First-principles data

HoScSb2 (R-3m)
functional: PBEsol
net magnetic moment: 0.93 μB/atom

Zr₂S₃Se, freestanding sheet
functional: PBEsol
ionization energy: 6.01 eV